{"formula": "Cd3Bi2", "sg": "Pn-3m", "xc": "LAK", "remark": "doubtful: it includes the strain energy of another functional's geometry", "formation enthalpy [eV per atom]": 0.2}
{"formula": "VSSe", "case": "2D sheet", "xc": "r2SCAN meta-GGA", "remark": "doubtful: it includes the strain energy of another functional's geometry", "formation enthalpy [eV per atom]": -0.9}
{"formula": "Pb2Si3C3Sn2", "sg": "P3m1, trigonal", "xc": "DFT-LDA", "remark": "doubtful: it includes the strain energy of another functional's geometry", "formation enthalpy [eV per atom]": 0.4}
{"formula": "LaLuV2O8", "sg": "I-4m2, tetragonal", "xc": "DFT (PBEsol)", "formation enthalpy [eV per atom]": -3.1}
{"formula": "Pb2SeTe", "sg": "C2/m, monoclinic", "case": "ordered C2/m structure", "xc": "DFT (PBE)", "remark": "doubtful: it includes the strain energy of another functional's geometry", "formation enthalpy [eV per atom]": -0.5}
{"formula": "Mg5SSe2Te2", "sg": "Imm2, orthorhombic", "xc": "r2SCAN meta-GGA", "formation enthalpy [eV per atom]": -1.3}
{"formula": "Zr2NbMoC4", "sg": "R3m, rhombohedral", "xc": "PET-OMat-S (machine-learned potential)", "formation enthalpy [eV per atom]": -0.6}
{"formula": "Na2TaNbO6", "sg": "Pmm2, orthorhombic", "xc": "DFT (PBEsol)", "formation enthalpy [eV per atom]": -2.7}
{"formula": "Ta2Br", "sg": "C2/m, monoclinic", "xc": "PET-MAD-S 1.6 (machine-learned potential)", "formation enthalpy [eV per atom]": 0.0}
{"formula": "Ti3Mo3Al2C4", "sg": "P3m1, trigonal", "xc": "MACE-MPA-0 (machine-learned potential)", "formation enthalpy [eV per atom]": -0.5}
{"formula": "Li5CrSi2O8", "sg": "C2, monoclinic", "xc": "PBE+U", "formation enthalpy [eV per atom]": -2.7}
{"formula": "Hf2ZrTiO8", "sg": "C222, orthorhombic", "xc": "DFT (PBEsol)", "formation enthalpy [eV per atom]": -3.4}
{"formula": "Y2Al3BN6", "sg": "P3m1, trigonal", "xc": "r2SCAN meta-GGA", "remark": "doubtful: it includes the strain energy of another functional's geometry", "formation enthalpy [eV per atom]": -1.2}
{"formula": "WTi3Te8", "sg": "Imm2, orthorhombic", "xc": "optB88-vdW", "formation enthalpy [eV per atom]": -0.4}
{"formula": "PbSrZrSnO6", "sg": "P4/mmm, tetragonal", "xc": "revPBE", "remark": "doubtful: it includes the strain energy of another functional's geometry", "formation enthalpy [eV per atom]": -2.1}
{"formula": "MnTe2", "sg": "P63/mmc, hexagonal", "xc": "r2SCAN meta-GGA", "remark": "doubtful: it includes the strain energy of another functional's geometry", "formation enthalpy [eV per atom]": -0.3, "measured": "MnTe2 (Pa-3): formation enthalpy = -125.6 kJ/mol"}
{"formula": "C14 TiFe2", "xc": "PET-OMat-S (machine-learned potential)", "formation enthalpy [eV per atom]": -0.3, "measured": "formation enthalpy = -87.446 kJ/mol (298 K)"}
{"formula": "GdReO4Cl", "sg": "P-1, triclinic", "xc": "PBE+U", "formation enthalpy [eV per atom]": -2.6}
{"formula": "WMo3S2Te6", "sg": "Imm2, orthorhombic", "xc": "DFT-LDA", "remark": "doubtful: it includes the strain energy of another functional's geometry", "formation enthalpy [eV per atom]": -0.4}
{"formula": "TaWRu2", "sg": "Pmmm, orthorhombic", "xc": "PW91", "remark": "doubtful: it includes the strain energy of another functional's geometry", "formation enthalpy [eV per atom]": 0.0}
{"formula": "Ba2BiTaO6", "sg": "R-3, rhombohedral", "xc": "MACE-MPA-0+D3(BJ) (machine-learned potential)", "formation enthalpy [eV per atom]": -2.8}
{"formula": "Au2AgSn", "sg": "P-6m2", "xc": "PET-OMat-S (machine-learned potential)", "formation enthalpy [eV per atom]": -0.1}
{"formula": "CsBiNb2O7", "sg": "P4/mmm", "xc": "DFT (PBE)", "remark": "doubtful: it includes the strain energy of another functional's geometry", "formation enthalpy [eV per atom]": -2.3}
{"formula": "CuHgO2", "sg": "P3m1, trigonal", "xc": "DFT (PBEsol)", "formation enthalpy [eV per atom]": -0.3}